Computed values

HISS gives an N vacancy with added 2 H near the interface of Al2O3 on Al0.25Ga0.75N(0001) (1.5 Å into the Al0.25Ga0.75N from interface 1, the Ga face, (0001), of Al0.25Ga0.75N against Al2O3) (remark: one site in one model; its depth differs with its charge; the same calculation in HSE06 missed its lab check) a defect transition level (+3/+1) above EV of Al₀.₂₅Ga₀.₇₅N of 2.62 eV.
HSE06 predicts that an N dangling bond (backed by two Al and one Ga) with S in place of the N near the interface of SiO2 on the polar faces of Al0.25Ga0.75N (1.0 Å into the Al0.25Ga0.75N from interface 2, the N face, (000-1), of Al0.25Ga0.75N against SiO2) (remark: one site in one model; this method missed its lab check) has a defect transition level (+1/0) above EV of Al₀.₂₅Ga₀.₇₅N of 0.10 eV.
r2SCAN predicts that interstitial H near Si₃N₄ on polar Al₀.₂₅Ga₀.₇₅N faces (in Si₃N₄ (amorphous), d = 0.1 Å from interface 2 with Al₀.₂₅Ga₀.₇₅N(000-1), N face, bonded to 1 N and to 1 Si in charge states +1 and -1, respectively) (remark: one site in one model; a metastable level in HSE06; includes a wider rearrangement of the stack; the H stays a proton, with its electrons on the stack's own atoms; its depth differs with its charge; the same calculation in HSE06 missed its lab check) has a defect transition level (0/-1) above EV of Al₀.₂₅Ga₀.₇₅N of 1.71 eV.